| compound | symmetry | case | functional | remark | out-of-plane strain normal to (001) [%] |
|---|---|---|---|---|---|
| MnCuSb | I4̄m2 | +1% isotropic strain within the (001) plane | DFT-PBE | - | -1.135 |
| Cd₂Cu₃Co₃N₂ | P4̄m2 | +2.4% isotropic strain within the (001) plane | DFT-PBE | - | -2.201 |
| L10 FeNi | - | +0.5% isotropic strain within the (001) plane | DFT-PBE | - | -0.498 |
| VAlAs₂Br₂ | I4̄m2 | +3% isotropic strain within the (001) plane | DFT-PBEsol | doubtful | -1.741 |
| Bi₄MnRuBa₂ | I4̄m2 | +1.5% isotropic strain within the (001) plane | DFT-PBE | doubtful | -1.692 |
| CdHgO2 | P4/mmm | +1.6% biaxial strain in the (001) plane | DFT-PBE | - | -2.064 |
| Ni₃Pt₂Fe | P4/mmm | -1% isotropic strain within the (001) plane | DFT-PBEsol | - | 1.313 |
| ordered Sn₀.₅Ge₁.₅Pb | I4̄m2 | +0.75% isotropic strain within the (001) plane | DFT-PBE | - | -0.800 |
| RuHfSr₂O₆ | P4/mbm | -2% isotropic strain within the (001) plane | DFT-r2SCAN | - | 1.195 |
| Pb2ZrTiO6 | P4mm | +0.8% biaxial strain in the (001) plane | DFT-PBEsol | - | -1.176 |
| Al₆GaSb₇ | I4̄m2 | +1% isotropic strain within the (001) plane | DFT-PBEsol | - | -1.009 |
| α-Ta₅Si₃ | - | +1% isotropic strain within the (001) plane | DFT (LDA) | - | -0.760 |
| Ruddlesden–Popper Sr3Ti2O7 | I4/mmm | -2% biaxial strain in the (001) plane | DFT-PBE | - | 1.453 |
| Cu₃AgCo | I4mm | +0.8% isotropic strain within the (001) plane | DFT-PBEsol | - | -1.230 |
| Sn2GeC | P-4m2 | -1% biaxial strain in the (001) plane | DFT-r2SCAN | - | 0.864 |
| tetragonal ZrO₂ | - | +3.6% isotropic strain within the (001) plane | DFT-PBEsol | - | -1.215 |